crystal  method  remark  result
orthorhombic SrCaGe(100) on top of trigonal CaI2(0001)  r²SCAN+rVV10 with HSE06 band edges  -  band offset VBM(SrCaGe) − VBM(CaI2) 3.71 eV; band offset CBM(SrCaGe) − CBM(CaI2) 0.284 eV
monoclinic Y2GeO5(20-1) on top of hexagonal MoTe2(0001), fit 2  r²SCAN+rVV10 with HSE06 band edges  -  band offset VBM(Y2GeO5) − VBM(MoTe2) -2.23 eV; band offset CBM(Y2GeO5) − CBM(MoTe2) 2.42 eV
F-43m AlP(100) on P42/nmc HfO2(001)  r²SCAN+rVV10 with HSE06 band edges  -  band offset VBM(AlP) − VBM(HfO2) 3.46 eV; band offset CBM(AlP) − CBM(HfO2) -0.576 eV
tetragonal Ba2ZrO4(110) covered by monoclinic InTaO4(010)  r²SCAN+rVV10  -  interface separation energy 1.68 J/m²; shortest film–substrate distance 2.02 Å; interface dipole barrier 0.572 eV
P-4m2 Si3Ge(112) [diamond structure (110)] on Amm2 BaTiO3(010)  r²SCAN+rVV10  -  interface separation energy 1.69 J/m²; shortest film–substrate distance 1.70 Å; interface dipole barrier 1.59 eV
rhombohedral Bi2Te3(0001) covered by cubic ZrW2(100)  r²SCAN+rVV10  -  shortest film–substrate distance 2.71 Å; interface dipole barrier -0.818 eV
monoclinic Te2O5(001) covered by monoclinic Ta2O5(100)  r²SCAN+rVV10  -  interface separation energy 1.24 J/m²; shortest film–substrate distance 2.05 Å; interface dipole barrier 0.597 eV
Au(111) on ZnO(10−10) (wurtzite structure)  r²SCAN+rVV10  -  interface spacing 2.33 Å
I4/mcm CuAl2(101) on Fd-3m MgAl2O4(110)  r²SCAN+rVV10  -  shortest film–substrate distance 1.78 Å; interface dipole barrier 0.706 eV
tetragonal InGaP2(100) [zincblende (110)] covered by orthorhombic Zn2SnO4(001) [spinel (100)]  r²SCAN+rVV10  -  interface separation energy 1.38 J/m²; shortest film–substrate distance 2.18 Å; interface dipole barrier -0.534 eV
amorphous Ta0.6Zr0.4O2.3 on 4H-SiC  r2SCAN  a learned potential made the glass  density of the insulating layer 6.41 g cm⁻³; insulator's high-frequency relative permittivity ε_∞ 4.08
cubic BaTe(100) covered by monoclinic ScNbO4(010)  r²SCAN+rVV10  -  interface separation energy 1.02 J/m²; shortest film–substrate distance 2.82 Å; interface dipole barrier 0.288 eV